Computed values

MgTi2P2O10 (P21/c), +1.5% shear strain between [010] and [100] / GGA-PBEsol / mean nearest-neighbour (NN) spacing: 1.627 Å / shortest P–X distance (X in the first shell): 1.534 Å / d_max from P to its first coordination shell: 1.548 Å
HfZr2TiO8 (I-4), uniaxial [001] strain of +3%, laterally clamped / GGA-PBEsol / mean nearest-neighbour (NN) spacing: 1.971 Å / shortest Hf–X distance (X in the first shell): 2.029 Å / d_max from Hf to its first coordination shell: 2.029 Å
Y6AlGaN8 (C2/m), on the lattice of Y6ScGaN8 / GGA-PBE / mean nearest-neighbour (NN) spacing: 2.360 Å / ⟨dNN⟩ (Al site, 6-fold coordination): 2.264 Å
Cu2PtWO6 (R-3) / GGA-PBEsol (remark: doubtful) / mean nearest-neighbour (NN) spacing: 1.933 Å / c lattice constant: 13.66 Å
HfGe2SiO8 (C2/m), on the lattice of HfTi2SiO8 / r²SCAN / mean nearest-neighbour (NN) spacing: 1.872 Å / ⟨dNN⟩ (Ge site, 6-fold coordination): 1.942 Å
HfSeTe, sheet, -1% biaxial strain in its plane / GGA-PBEsol / mean nearest-neighbour (NN) spacing: 2.714 Å / thickness between the outermost atoms: 3.384 Å / shortest Te–X distance (X in the first shell): 2.871 Å / d_max from Te to its first coordination shell: 2.871 Å
Al3N2P (P3m1), constrained to the Ga3N2P lattice / GGA-PBEsol / mean nearest-neighbour (NN) spacing: 1.993 Å / average distance from the Al site to the atoms in its nearest-neighbour shell: 2.004 Å
ScAsSe2Te, sheet, constrained to the ScSbSe2Te lattice / GGA-PBEsol / mean nearest-neighbour (NN) spacing: 2.731 Å / thickness between the outermost atoms: 6.184 Å / ⟨dNN⟩ (As site, 6-fold coordination): 2.821 Å
SnGe3O8 (Cmmm), uniaxial [010] strain of +2.4%, laterally clamped / GGA-PBEsol / mean nearest-neighbour (NN) spacing: 1.916 Å / shortest Ge–X distance (X in the first shell): 1.882 Å / d_max from Ge to its first coordination shell: 2.021 Å
CuInSe2, sheet / GGA-PBE / mean nearest-neighbour (NN) spacing: 2.635 Å / thickness between the outermost atoms: 3.258 Å / unit cell dimension a: 4.141 Å / ⟨dNN⟩ (Se site, 4-fold coordination): 2.635 Å
CrCdTe2 (R3m), constrained to the CrMnTe2 lattice / GGA-PBE / mean nearest-neighbour (NN) spacing: 2.700 Å / ⟨dNN⟩ (Cd site, 4-fold coordination): 2.795 Å
HfZrSi2O8 (Pmm2), on the lattice of HfZrTi2O8 / PBE+D3(BJ) / mean nearest-neighbour (NN) spacing: 1.944 Å / ⟨dNN⟩ (Si site, 4-fold coordination): 1.896 Å
BaZrO3 (Pm-3m), constrained to the BaTiO3 lattice / GGA-PBE / mean nearest-neighbour (NN) spacing: 2.177 Å / ⟨dNN⟩ (Zr site, 6-fold coordination): 2.010 Å
SnGeS2, sheet / GGA-PBEsol / mean nearest-neighbour (NN) spacing: 2.461 Å / thickness between the outermost atoms: 2.682 Å / unit cell dimension a: 3.861 Å / unit-cell parameter b: 4.144 Å / average distance from the S site to the atoms in its nearest-neighbour shell: 2.677 Å
Ba2SrTi3O9 (P3m1), +1.5% biaxial strain in the (001) plane, other dimensions held / GGA-PBE (remark: doubtful: the cells may differ in a second way, such as a distortion that only some of them made, so their differences needn't come from the stated change) / mean nearest-neighbour (NN) spacing: 2.044 Å / shortest Sr–X distance (X in the first shell): 2.674 Å / d_max from Sr to its first coordination shell: 3.128 Å
WTiSi2 (Pmm2), (001)-plane biaxial strain: +2%, cell clamped out of plane / r²SCAN / mean nearest-neighbour (NN) spacing: 2.633 Å / shortest Ti–X distance (X in the first shell): 2.659 Å / d_max from Ti to its first coordination shell: 3.128 Å
Al2TaNbO8 (Cm), (010)-plane biaxial strain: +2.4%, cell clamped out of plane / GGA-PBE / mean nearest-neighbour (NN) spacing: 1.897 Å / shortest O–X distance (X in the first shell): 1.798 Å / d_max from O to its first coordination shell: 2.245 Å
ReRu (P3m1), (0001)-plane biaxial strain: +3%, cell clamped out of plane / GGA-PBEsol / mean nearest-neighbour (NN) spacing: 2.686 Å / shortest Re–X distance (X in the first shell): 2.659 Å / d_max from Re to its first coordination shell: 2.807 Å
In2GaAl5N8 (P3m1), (0001)-plane biaxial strain: +1.6%, cell clamped out of plane / GGA-PBE / mean nearest-neighbour (NN) spacing: 1.948 Å / shortest Ga–X distance (X in the first shell): 1.963 Å / d_max from Ga to its first coordination shell: 2.005 Å
NiVTe4 (P21/m), uniaxial [010] strain of +2.4%, laterally clamped / GGA-PBEsol / mean nearest-neighbour (NN) spacing: 2.570 Å / shortest Te–X distance (X in the first shell): 2.540 Å / d_max from Te to its first coordination shell: 2.720 Å
monoclinic ZrO2 (P21/c), +2% uniaxial strain along [001], other dimensions held / GGA-PBEsol / mean nearest-neighbour (NN) spacing: 2.086 Å / shortest Zr–X distance (X in the first shell): 2.050 Å / d_max from Zr to its first coordination shell: 2.291 Å
Ta3Al5 (Pmmm), (001)-plane biaxial strain: +2%, cell clamped out of plane / GGA-PBE / mean nearest-neighbour (NN) spacing: 2.807 Å / shortest Al–X distance (X in the first shell): 2.772 Å / d_max from Al to its first coordination shell: 3.035 Å
Sn3Si5 (C2/c), constrained to the Ge3Si5 lattice / GGA-PBE / mean nearest-neighbour (NN) spacing: 2.329 Å / ⟨dNN⟩ (Sn site, 4-fold coordination): 2.508 Å
Mn2ZrTiO6 (R3), (0001)-plane biaxial strain: +3.6%, cell clamped out of plane / GGA-PBEsol (remark: not the ground state) / mean nearest-neighbour (NN) spacing: 2.017 Å / shortest Ti–X distance (X in the first shell): 1.914 Å / d_max from Ti to its first coordination shell: 2.122 Å